YSc15Ge32 (space group Cm), dilute Y solute / DFT-r2SCAN / heat of solution of the dopant: -1.83 eV / heat of solution of the dopant at saturation: 0.24 eV / change of volume by one atom of the dopant: 8.6 Å³ / binding energy of the dopant with a vacancy: 0.06 eV
GaAlSb2 (space group R3m), Zn on Al's site / a hydrogen-like model (on r2SCAN's band mass) (remark: a hydrogen-like estimate) / defect's acceptor level, above the valence-band top: 0.03 eV / defect's deepest level, from the nearer band edge: 0.03 eV
wurtz-stannite Cu2CdSiSe4 / DFT-HSE06 / calculated least direct gap: 1.58 eV / calculated band gap with spin-orbit coupling: 1.54 eV / density: 5.32 g/cm³ / energy above competing phases: -23 meV/atom
γ-Ca2SiO4 (space group Pnma), neutral O vacancy, O-rich / DFT-r2SCAN / formation energy: 6.36 eV